CaV2O6 in Pbcn, (311) surface by DFT-r2SCAN -> surface energy σ 0.71 J/m2
TaMo in Pm-3m, (111) surface by r2SCAN+rVV10 -> surface energy σ 3.65 J/m2
tetragonal Hg2GeSe4 (001) in I-4 by r2SCAN+rVV10 -> surface energy σ 0.38 J/m2
hexagonal ordered Cs0.75K0.25 (11-20) in P6_3/mmc by r2SCAN+rVV10 -> surface energy σ 0.11 J/m2
monoclinic Ca2Na3SbS6 (10-1) in C2/m by DFT-r2SCAN -> surface energy σ 0.38 J/m2
LuBi16Mg7O48 in Fmmm, (010) surface by DFT-r2SCAN -> surface energy σ 1.00 J/m2
monoclinic Zr5N2 (112) in C2/c by DFT-PBEsol -> surface energy σ 1.97 J/m2
orthorhombic ordered MgTe0.75S0.25 (210) in Pmn2_1 by r2SCAN+rVV10 -> surface energy σ 0.48 J/m2
monoclinic SnAg2Te3 (001) in Cc by DFT-r2SCAN -> surface energy σ 0.30 J/m2
tetragonal Ta4GeB (111) in P4/nbm by DFT-r2SCAN -> surface energy σ 2.70 J/m2
rhombohedral Cu3TlSe3 (0001) in R-3 by DFT-r2SCAN -> surface energy σ 0.17 J/m2
monoclinic WLuO4 (11-1) in P2/c by r2SCAN+U+rVV10 -> surface energy σ 1.14 J/m2